DFT results

| Crystal | Case | Functional | Nuclear quadrupole coupling constant (NQCC) of gallium-69 [MHz] | net unpaired spin inside the atomic Voronoi polyhedron [electrons] |
|---|---|---|---|---|
| wurtzite GaN | complex of Al at the Ga position and Cd at the Ga position (AlGa–CdGa), charge 0, spin 1/2, about Cs symmetry, nucleus: Ga with 4 N at 1.94 to 1.95 Å, 1.95 Å from the atom with the most spin | DD-PBE0 on HSE06 geometries | 12.6 | -0.004 |